Formula  Symmetry  Functional  Remark  DOS within ~0.2 eV of E$_F$ [states/eV per atom]
PtTiSe$_2$Te$_2$  #6  DFT (PBE)  doubtful  0.201